{"compound": "bare GaAs (110) substrate", "system": "C atom (bonded to 3 H and N; one of 6 alike) of intact adsorbed SiH(NMe2)3, adsorbed at a surface density of 0.74 × 10¹⁴ per cm²", "method": "r²SCAN ΔSCF on r²SCAN+rVV10 geometries", "remark": "its lab check passed, but had no case like this", "core-level C 1s binding energy (from the vacuum level of the adsorbate-free surface, calibrated to one measured line) [eV]": 291.19}
{"compound": "otherwise H-covered InN(0001)", "system": "reaction SiH3* + H* → SiH4(g) (recombinative desorption) at two neighbouring top atoms (In-SiH3 and In-H), H on three top atoms in four, 1.30 nm² cell", "method": "rev-vdW-DF2//r²SCAN+rVV10", "remark": "r2SCAN+rVV10 missed its lab check on barriers; its electronic state is in doubt", "activation barrier [eV]": 1.06, "reverse barrier (from the adsorbed products) [eV]": 0.54}
{"compound": "an As vacancy with added F near the interface of Al2O3 on Ga-terminated GaAs(001)", "system": "1.7 Å into the GaAs from interface 1, the upper cation-terminated (001) face of GaAs against Al2O3", "method": "HSE06 hybrid DFT", "remark": "one site in one model; one charge is only metastable; includes a wider rearrangement of the stack; its depth differs with its charge; this method missed its lab check", "transition level above valence band of GaAs (+1/0) [eV]": -0.27, "transition level above valence band of GaAs (0/-1) [eV]": 1.63}
{"compound": "shorted capacitor of wurtzite Al0.67Sc0.33N (0001) on Pt(111) and under Pd(111)", "system": "8 cation planes thick, ordered alloy with zigzag chains of the rarer cation, fcc Pt and fcc Pd strained to fit the film, abrupt single-domain model", "method": "r²SCAN+rVV10", "remark": "not checked against measurements", "difference between the polarities in the two interfaces' mean electron barrier (polarized up minus down) [eV]": -0.29, "energy difference between the polarities (polarized up minus down) [J/m²]": 0.17, "voltage on the top electrode that makes both polarities equally stable (to first order) [V]": -0.08}
{"compound": "Al(CH3)2ClI* → Al(CH3)2I* + Cl* on Al/Cu-terminated η2-CuAl(001) (axes b < c < a)", "method": "optB88-vdW//rev-vdW-DF2", "remark": "this method puts whole depositions too far uphill", "reaction energy (each species adsorbed separately) [eV]": -0.19}
{"compound": "Cl on O's site in amorphous InGaZnO4 (cooled at 3 K/ps)", "system": "at an O site originally bonded to Zn at 2.02 Å, In at 2.07 Å, Zn at 2.10 Å, In at 2.12 Å", "method": "r2SCAN meta-GGA", "remark": "a learned potential made the glass; not checked against measurements; one site in one model; includes a lasting rearrangement of the glass", "Fermi level, counted upwards from the conduction band minimum, at which the ion takes two electrons and parts into a neutral O vacancy and a distant ion (charge +1) [eV]": 0.52}
{"compound": "amorphous InGaO_x (In/Ga = 1/2)", "system": "O atom (bonded to 2 In and 1 Ga; 2.33 Å from the defect) at an O vacancy (charge +2; the missing O was bonded to 2 In and 1 Ga; nearest metals Ga at 2.1 Å, In at 2.2 Å, In at 2.4 Å, Ga at 2.9 Å and Ga at 3.4 Å)", "method": "r2SCAN meta-GGA", "remark": "not checked against measurements; a learned potential made the glass; without the cell's charged background, about 0.2 eV higher per unit of positive charge; with the core hole its sign may differ", "initial-state O 1s binding-energy shift (relative to its element's mean in the defect-free film) [eV]": -0.49, "initial-state O 1s binding-energy shift (relative to the same atom without the defect) [eV]": 0.24}
{"compound": "pseudomorphic Al0.25Ga0.75N layer on a GaN(0001) substrate", "system": "Ga atom (bonded to 3 N at 1.96 to 2.00 Å; 1.9 Å from the defect's centre; 0.9 Å into the Al0.25Ga0.75N from the interface at the N face (000-1) of GaN) at an N vacancy (charge 0; spin moment 1 μB; 1.6 Å into the Al0.25Ga0.75N from the interface at the N face (000-1) of GaN) in a stack", "method": "r²SCAN ΔSCF on HSE06 geometries", "remark": "atoms' shifts narrowly missed their lab check; one small model of the interface; the alloy is an ordered stand-in; the mean of any spin-split line", "core-level Ga 2p binding-energy shift (relative to the same atom without the defect) [eV]": -0.32}
{"compound": "reaction H2* → 2 H* on Ru/Si-terminated CsCl-type RuSi(110) precovered with 14.4 Si per nm²", "system": "surface cell area 0.97 nm²", "method": "RPBE//rev-vdW-DF2", "activation barrier from the adsorbed reactant [eV]": 1.02, "energy of the transition state relative to the gas-phase reactant [eV]": 1.03}
{"compound": "amorphous InZnO_x (In/Zn = 1/2)", "system": "O atom (bonded to 1 In and 3 Zn; to 1 In and 2 Zn without the defect; 2.84 Å from the defect) at an O vacancy holding two H (charge 0; as two H on metals; the missing O was bonded to 2 In and 1 Zn; nearest metals Zn at 1.8 Å, In at 1.9 Å, In at 2.4 Å, In at 3.1 Å and Zn at 3.6 Å)", "method": "r2SCAN meta-GGA", "remark": "such values missed their lab check; a learned potential made the glass", "quadrupole coupling C_Q of ¹⁷O [MHz]": 3.53, "field-gradient asymmetry η": 0.40}
{"compound": "Si2Cl6 adsorbed on Si-terminated NiSi2(111) precovered with 7.8 Cl per nm²", "system": "surface cell area 1.15 nm²", "method": "RPBE//rev-vdW-DF2", "remark": "the same calculation in rev-vdW-DF2 missed its lab check on clean surfaces", "adsorption energy (negative if bound) [eV]": 0.28, "change in adsorption energy from the clean surface (positive if weaker) [eV]": -0.10}
{"compound": "first transition state in the aqueous cleavage of the Si-O bond of Si(OH)3-OH by acid hydrolysis with H3O⁺", "system": "2 further explicit waters, etchant at 1 mol/L, associative path; at this point: Si-O forms", "method": "ωB97M-V/SMD//B3LYP-D4", "Si-O Wiberg bond order (bond to the leaving group)": 0.53, "intrinsic atomic orbital charge on the central Si [e]": 1.93, "intrinsic atomic orbital charge on the leaving O [e]": -0.73, "Si-O Wiberg bond order (forming bond)": 0.23}
{"compound": "Al3Ni2", "space_group": "P-3m1, trigonal", "system": "germanium diffusing by the vacancy mechanism, Ge on an Ni site next to an Ni vacancy, the lowest-energy complex having Ge shifted to Al's site, μ limits set by elemental references or spontaneous vacancies, other phases excluded", "method": "r2SCAN meta-GGA", "remark": "this method missed its lab check; an upper bound; diffusion in real samples may be far faster", "activation energy of diffusion with equilibrium vacancies (Ni-rich) [eV]": 4.79, "activation energy of diffusion with equilibrium vacancies (Al-rich) [eV]": 3.20}
{"compound": "hydroxylated α-Al2O3(1-102) with 4.1 terminal and 4.1 bridging OH per nm²", "system": "etch step *Al + *OH + HF(g) + NH3(g) → *Al-F + H2O(g) + NH3(g) (HF turning OH into H2O, with NH3 as the proton's relay), 1.22 nm² surface cell", "method": "r²SCAN+rVV10", "zero-point correction to the co-adsorption energy of both molecules before reaction [eV]": 0.23, "zero-point correction to the reaction energy (from the separated reactants to the separated products) [eV]": 0.02}
{"compound": "amorphous oxide with a metal composition of In:Ga:Zn = 2:3:1", "system": "O atom (bonded to 1 In and 2 Ga; to 1 In, 2 Ga and 1 Zn without the defect; 2.62 Å from the defect) at an O vacancy with one H 6.0 Å away (charge -1; as H on metal; the missing O was bonded to 1 In and 2 Ga; the metals nearest to the vacant site are In at 2.0 Å, Zn at 2.3 Å, Ga at 2.5 Å, Ga at 3.0 Å and In at 3.1 Å)", "method": "HSE06 on r²SCAN geometries", "remark": "such values missed their lab check; a learned potential made the glass; it may ionize in a larger cell; metals trap two of the electrons, and in HSE06 such forms are almost never as stable as charge +1", "quadrupole coupling C_Q of ¹⁷O [MHz]": 4.25}
{"compound": "amorphous In-Ga oxide (In:Ga = 2:1)", "system": "O atom (bonded to 2 In and 2 Ga; 3.54 Å from the defect) at two interstitial H from a split H2 (charge 0; as one H on metal and a hydroxyl; the metals nearest to either H are In at 1.8 Å, Ga at 2.6 Å, In at 2.7 Å, In at 2.7 Å and In at 2.8 Å)", "method": "r2SCAN meta-GGA", "remark": "such values missed their lab check; a learned potential made the glass", "quadrupole coupling C_Q of ¹⁷O [MHz]": -3.30, "field-gradient asymmetry η": 0.37}
{"compound": "Mo", "space_group": "Im-3m, cubic", "system": "Pt impurity on the (110) surface, surface: vicinal (5 4 -1), unreconstructed, step direction: [1-11], terrace width: 11.5 Å, line density: 1 Pt per 8.1 Å of step, site: step foot, top layer, substituting Mo", "method": "DFT (PBEsol)", "remark": "converged only to about 0.04 eV", "change in the work function from the clean surface's [eV]": 0.03}
{"compound": "bare Rh(111) surface", "system": "ordered monolayer of the carboxylic acid C12H24O2 (R-COOH → RCOO* + ½ H2, R = undecyl), 4.02 × 10¹⁴ molecules/cm², 1 per cell", "method": "optB88-vdW on rev-vdW-DF2 geometries", "remark": "not checked against measurements", "reaction energy per molecule (from the uncoated surface and the gas, negative if favourable) [eV]": -2.16}
{"compound": "Ge(111), with one H on each top Ge atom", "system": "etch step (*Ge)GeH2F + HF(g) → *GeH + GeH2F2(g) (HF breaking the last Ge-Ge back bond), 1.25 nm² cell", "method": "r²SCAN+rVV10", "zero-point correction to the activation barrier (from the adsorbed state) [eV]": -0.13, "zero-point correction to the transition-state energy (relative to the separated reactants) [eV]": -0.06, "zero-point correction to the adsorption energy before reaction [eV]": 0.07, "zero-point correction to the reaction energy (from the separated reactants to the separated products) [eV]": 0.00}
{"compound": "amorphous SiO2 with 4.1 OH/nm²", "system": "band of the symmetric C-H stretch of CH3 bonded to O (3 modes per cell) at the reacting site before the step O-H* + O-Hf(OMe)3* → (O)2Hf(OMe)2* + MeOH (earlier: Hf(OMe)4 monomer binds at O-H and loses OMe as MeOH), cell area 1.5 nm²", "method": "r²SCAN+rVV10", "remark": "such values missed their lab check in r2SCAN+rVV10; one small patch, and a learned potential made the glass", "harmonic wavenumber (intensity-weighted mean) [cm-1]": 2982, "anharmonic wavenumber (Morse estimate) [cm-1]": 2849, "harmonic wavenumber with D in place of H [cm-1]": 2134}
{"compound": "amorphous InZnO_x (In/Zn = 1/1)", "system": "O atom (bonded to 3 In and 1 Zn; 2.87 Å from the defect) at an O vacancy (charge 0; the missing O was bonded to 2 In and 2 Zn; nearest metals In at 1.7 Å, In at 2.0 Å, Zn at 2.1 Å, Zn at 2.5 Å and In at 3.6 Å)", "method": "LAK on r²SCAN geometries", "remark": "such values missed their lab check; a learned potential made the glass; the sign means little, as η is near 1", "quadrupole coupling C_Q of ¹⁷O [MHz]": 1.67}
{"compound": "polar Pca2₁ phase of ZrO2 with 12.5 cat.% Sc and compensating vacancies on 3.12% of O sites", "system": "0% biaxially strained (001) film, disorder represented by a single Zr28Sc4O62 SQS, concerted polarization flip along the tetragonal pathway", "method": "r2SCAN meta-GGA", "remark": "not checked against measurements", "switching barrier [meV per formula unit]": 14.5, "energy of the reversed state relative to the start, with the dopants left in place [meV per formula unit]": 5.8, "spontaneous polarization (half the charge switched along c) [μC/cm²]": 39.4}
{"compound": "bare TiC(100)", "system": "ordered monolayer of the amine C8H19N (R-NH2 → RNH2*, R = octyl), 5.36 molecules per nm², 1 per cell", "method": "r²SCAN+rVV10 on rev-vdW-DF2 geometries", "remark": "not checked against measurements", "reaction energy per molecule (from the uncoated surface and the gas, negative if favourable) [eV]": -1.46, "work function of the uncoated surface [eV]": 4.54}
{"compound": "Si", "space_group": "Fd-3m, cubic", "system": "substitutional Rh on the Si site at the 90° Shockley partial dislocation, Burgers vector 1/6⟨112⟩, line along ⟨110⟩, glide plane (111), core structure: glide set, with the single-period reconstruction, one defect per 15.4 Å of line", "method": "r2SCAN meta-GGA", "remark": "this method missed its lab check", "binding energy to the dislocation (positive if they attract, Fermi level 0.08 eV above the valence band) [eV]": 0.78, "binding energy to the dislocation (positive if they attract, Fermi level 0.59 eV above the valence band) [eV]": 1.53}